Calculated properties

formula  space group  functional  remark  result
CaUPd6  P4/mmm  r2SCAN meta-GGA  -  computed band gap with spin-orbit coupling 0.00 eV
CaZn4Si3  P4/mmm  r2SCAN meta-GGA  -  nearest neighbours (Si–Si) 2.34 Å; nearest neighbours (Zn–Si) 2.49 Å; nearest neighbours (Ca–Si) 3.21 Å
Mg2Ru2Sn  P4/mbm  r2SCAN meta-GGA  -  net moment 0.12 μB per atom
CsZnTiOF5  Imma  r2SCAN meta-GGA  -  mean Bader basin volume (Cs) 37.1 Å³; mean Bader basin volume (Zn) 8.5 Å³; mean Bader basin volume (Ti) 6.7 Å³; mean Bader basin volume (O) 15.2 Å³; mean Bader basin volume (F) 14.3 Å³
Pa2PuO7  R-3m  r2SCAN meta-GGA  -  energy of formation -3.76 eV per atom
LaYAsS  R3m  r²SCAN+rVV10  -  permittivity at 633 nm (ε1) 4.6; permittivity at 633 nm (ε2) 1.3
SrAgSbSe3  P21/m  r²SCAN+SOC  -  r2SCAN gap with the coupling 0.84 eV
(H3O)CdCl3  Pnma  r²SCAN+rVV10  -  electron mass (along b) 0.39 m_e; electron mass (along a) 0.48 m_e; electron mass (along c) 0.51 m_e
ScMg2Au  P4mm  r2SCAN meta-GGA  -  mean Bader charge (Sc) 1.37 e; mean Bader charge (Mg) 0.51 e; mean Bader charge (Au) -2.40 e
RbPrHgTe3  Cmcm  r²SCAN+rVV10 shifted to the HSE06 gap  4f levels left out  computed onset above band gap 0.20 eV; onset of direct absorption at 10 per μm 2.42 eV; direct absorption at 589 nm 3.7 per μm; efficiency of an ideal solar cell 0.5 μm thick by direct absorption 24.8 %
BaPt2Bi2  I4/mmm  HSE06 hybrid DFT  -  computed band gap with spin-orbit coupling 0.00 eV
MnHf(SO4)3  R3c  r²SCAN+U shifted to the HSE06 gap  -  onset of direct absorption at 1 per μm 5.56 eV; computed onset above band gap 0.02 eV; onset of direct absorption at 10 per μm 6.83 eV; direct absorption at 589 nm 0.00 per μm; efficiency of an ideal solar cell 0.5 μm thick by direct absorption 0.0 %
Cu2InS3  Cc  r2SCAN meta-GGA  -  bulk modulus 78 GPa
C30H28Co2N6O10  P-1  r²SCAN+rVV10  -  elastic constant (C44) 5.0 GPa; elastic constant (C55) 5.6 GPa; elastic constant (C66) 17.1 GPa; elastic constant (C14) 1.5 GPa; elastic constant (C15) 1.2 GPa; elastic constant (C16) 2.7 GPa
LaVN3  P1  r²SCAN shifted to the HSE06 gap  -  computed onset above band gap 0.41 eV; onset of direct absorption at 10 per μm 2.31 eV; direct absorption at 589 nm 3.2 per μm; efficiency of an ideal solar cell 0.5 μm thick by direct absorption 16.7 %
Y3AgAl3Si2  P-62m  r2SCAN meta-GGA  -  shear modulus 53.6 GPa; Young's modulus 134 GPa; Poisson ratio 0.25; density 4.75 g/cm³; hydrostatic bulk modulus 90.2 GPa; universal anisotropy index 0.68